With transition-state theory on optB88-vdW//r²SCAN+rVV10, we obtain for the reaction O-H* + Ru(tmm)(CO)3 → O-Ru(CO)3(tmm·H)* (Ru(tmm)(CO)3 = tricarbonyl(trimethylenemethane)ruthenium) at a full inhibitor layer of tris(dimethylamino)(methyl)silane (bound by SiMe(NMe2)3 + H* → SiC5H15N2* + C2H7N; 0.7 per nm²) on methylated amorphous SiO2 (a model of SiOCH), with 2.8 Si-CH3 and 1.4 OH per nm² (1.45 nm² cell, gas at 10 Pa) (remark: not checked against measurements; one patch of a glass that a learned potential made; the slab may have a lower form; with estimated vibrations) a log10 of the surface reaction rate constant relative to the adsorbed state, k in s⁻¹, T = 250 °C of -3.6.